Calculations on Ta-site Sn in Ta4N3 (I4/mmm) (NaCl-type lattice with ordered vacancies, most favourable of the nonequivalent sites) with r²SCAN (remark: not checked against measurements; the ideal crystal is unstable in this method) yield a Sn impurity formation energy, referenced to bulk Sn and bulk Ta of 4.42 eV.